In$_3$GaPAs$_3$ in Pmm2, -3% biaxial strain in the (001) plane
functional: PBEsol
strain energy per atom: 13.58 meV per atom
average in-plane stress (tensile positive): -2.832 GPa

GeSi$_2$O$_6$ in C2, +1.2% biaxial strain in the (010) plane
functional: PBE
strain energy per atom: 1.025 meV per atom
average in-plane stress (tensile positive): 1.213 GPa

SnO in Pmn2$_1$, -2% uniaxial strain along [001]
functional: PET-OMAD-S+D3(BJ) (machine-learned potential)
remark: doubtful: it relaxed to a cell whose proportions differ from the given one's by over 8%
strain energy per atom: 0.813 meV per atom
uniaxial stress (+ tensile, − compressive): -0.719 GPa

SnSi$_7$C$_8$ in Cm, +0.5% biaxial strain in the (001) plane
functional: MACE-MPA-0+D3(BJ) (machine-learned potential)
strain energy per atom: 0.858 meV per atom
average in-plane stress (tensile positive): 2.501 GPa